First-principles data

optB88-vdW predicts that BIr6ScY (F-43m, no. 216) (remark: doubtful: it includes the strain energy of another functional's geometry) has a formation energy referenced to the Fm-3m phases of Sc2Ir6B and Y2Ir6B of 12.76 meV/atom.